With DFT (r2SCAN), we obtain for Si on Hf's site next to interstitial H in monoclinic HfO2 (P21/c) (charge +1, C1 symmetry, local vibrational mode: the 3rd highest of 6, mainly a stretch of O-Si) (remark: its lab check passed, but had no case like this) a ²⁸Si→³⁰Si isotope shift of the harmonic frequency for the defect's Si atom of -10.8 1/cm and a change in harmonic vibrational frequency on ¹⁸O labelling of one ¹⁶O lying 1.62 Å from the Si of the defect of -21.4 1/cm.

Calculations on B on Si's site next to a vacancy of Si in diamond cubic Si (Fd-3m) (charge 0, Cs symmetry, local vibrational mode: the highest of 2) with DFT (r2SCAN) yield a change in harmonic wavenumber when the defect's boron-11 atom is replaced by boron-10 of 26.6 1/cm.

With DFT (r2SCAN), we obtain for a pair made of N incorporated on the O sublattice and C incorporated on the Si sublattice (NO–CSi) in α-quartz silicon dioxide (charge -1, C1 symmetry, local vibrational mode: the 3rd highest of 4, in a phonon gap) (remark: its lab check passed, but had no case like this; the structure may be metastable in r2SCAN) an isotopic shift in harmonic frequency on replacing the defect's ¹⁴N with ¹⁵N of -1.9 1/cm and a harmonic isotopic shift Δν relative to ¹²C on ¹³C labeling of the defect's C atom of -4.2 1/cm.

With DFT (r2SCAN), we obtain for a pair made of a H interstitial defect and C on the Si site (Hᵢ–C_Si) in 4H-silicon carbide (4H polytype, charge +1, Cs symmetry, local vibrational mode: the highest of 6, mainly a stretch of C-H) a Δω_harm (H→D at the defect) of -806.8 1/cm, a ν(H)/ν(D) (harmonic, H → D at the defect) of 1.367 and a harmonic wavenumber shift on replacing ¹²C with ¹³C at a neighboring site 1.09 Å from the defect H atom of -7.5 1/cm.